First-principles data

UTaO₅F in #11; r2SCAN+rVV10; calculated VBM–CBM gap 2.17 eV
Tl₂PdCl₃F in #38; r2SCAN+rVV10; density 5.84 g/cc; E_hull (compound itself excluded from the hull) 20 meV/atom; cohesive energy (E_coh) 3.19 eV per atom